First-principles data

At the rVV10 level, Ba3BiAs4 (Immm) (+2.25% uniaxial strain along [001]) (remark: doubtful) shows a DOS within ~0.2 eV of EF of 0.396 states/eV per atom. At the PBEsol level, Te1 Ti7 (Fm-3m) shows a DOS within ~0.2 eV of EF of 1.338 states/eV per atom. At the WC level, Co1 Ge3 Pd2 Zr3 (Amm2) (keeping the Ti3CoPd2Ge3 lattice) shows a DOS within ~0.2 eV of EF of 0.658 states/eV per atom. According to WC, Bi1 S1 Sc2 (R-3m) has a DOS within ~0.2 eV of EF of 0.541 states/eV per atom and an average Fermi velocity of 4.260 10⁵ m/s. At the rev-vdW-DF2 level, Hf1 Sn2 Te6 (C2/m) (remark: doubtful) shows a DOS within ~0.2 eV of EF of 0.624 states/eV per atom. At the MGGAC level, RhAs (rhodium monoarsenide) (Pnma) (+1.6% axial strain in the [001] direction) shows a DOS within ~0.2 eV of EF of 0.418 states/eV per atom. According to r²SCAN, Mn5 Pd1 (P-3m1) (remark: doubtful) has a DOS within ~0.2 eV of EF of 1.282 states/eV per atom. At the PBEsol level, Ga1 Hf4 N2 Zn1 (P-6m2) shows a DOS within ~0.2 eV of EF of 0.308 states/eV per atom. At the HSE12 level, Bi2 Co1 La4 (I4/mmm) shows a DOS within ~0.2 eV of EF of 0.590 states/eV per atom. At the BEEF-vdW level, B4 Ta3 (Immm) shows a DOS within ~0.2 eV of EF of 0.271 states/eV per atom. At the LDA level, GeSe (germanium(II) selenide) (P6_3/mmc) (external pressure of 2 GPa) shows a DOS within ~0.2 eV of EF of 0.196 states/eV per atom, an average Fermi velocity of 7.593 10⁵ m/s and an enthalpy difference with respect to the B1 phase of 85.86 meV/atom. According to PBEsol, Co3Cu2Al (C2/m) has a DOS within ~0.2 eV of EF of 1.087 states/eV per atom, a spin polarization ratio near the Fermi energy of -58.92 % and a maximum local spin moment of 1.595 Bohr magnetons. At the PBEsol level, As1 C2 Mn4 Ni1 (P-6m2) shows a DOS within ~0.2 eV of EF of 0.735 states/eV per atom, a spin polarization ratio near the Fermi energy of -9.69 % and a maximum local spin moment of 2.056 Bohr magnetons. According to rev-vdW-DF2, Hf1 Pt2 Se4 Te2 (Cm) has a DOS within ~0.2 eV of EF of 0.233 states/eV per atom. At the PBEsol level, Co6 Ni1 Pt1 (C2/m) (-2.4% axial strain in the [100] direction) shows a DOS within ~0.2 eV of EF of 1.017 states/eV per atom, a spin polarization ratio near the Fermi energy of -67.67 %, a maximum local spin moment of 1.730 Bohr magnetons, an E(ε) − E(0) of 5.233 meV/atom and a uniaxial tensile stress (negative in compression) of -6.621 GPa. According to HSE06, Ag1 Hf1 Mg1 Nb1 (P4mm) has a DOS within ~0.2 eV of EF of 0.423 states/eV per atom and an average Fermi velocity of 4.907 10⁵ m/s. At the PBEsol level, Ni1 Si4 Ta2 Ti1 (Pmm2) (external pressure of 3 GPa) shows a DOS within ~0.2 eV of EF of 0.659 states/eV per atom. According to PBEsol+SOC, Cr1 La1 Ru1 Si2 (I-4m2) has a DOS within ~0.2 eV of EF of 0.517 states/eV per atom, a maximum local spin moment of 2.193 Bohr magnetons and a maximum absolute local orbital moment of 0.010 Bohr magnetons. According to PBEsol+SOC, SnV2S5Te (P3m1) has a DOS within ~0.2 eV of EF of 0.447 states/eV per atom, a maximum local spin moment of 0.715 Bohr magnetons and a maximum absolute local orbital moment of 0.017 Bohr magnetons. According to PBEsol+SOC, As3 Co4 Eu1 (P4/mmm) has a DOS within ~0.2 eV of EF of 0.752 states/eV per atom, a maximum local spin moment of 6.466 Bohr magnetons and a maximum absolute local orbital moment of 0.315 Bohr magnetons. At the HSE06 level, Cr7 V1 (I4/mmm) (external pressure of 4 GPa) shows a DOS within ~0.2 eV of EF of 0.424 states/eV per atom. According to PBEsol+SOC, 4H-metallic silver (P6_3/mmc) (under uniaxial strain of +2% in the [11-20] direction, other dimensions fixed) has a DOS within ~0.2 eV of EF of 0.282 states/eV per atom and an average Fermi velocity of 13.41 10⁵ m/s. At the PBEsol level, Sr2NiPd (P63/mmc) shows a DOS within ~0.2 eV of EF of 0.770 states/eV per atom, a spin polarization ratio near the Fermi energy of -1.19 %, a polycrystalline shear modulus in the Voigt-Reuss-Hill approximation of 11.57 GPa, an E_VRH of 30.40 GPa, a C11 of 71.74 GPa and a C12 of 31.04 GPa. At the r²SCAN+D3(BJ)-ATM level, Al2 Pd1 (Fm-3m) (external pressure of 16 GPa) shows a DOS within ~0.2 eV of EF of 0.342 states/eV per atom and an average Fermi velocity of 11.43 10⁵ m/s.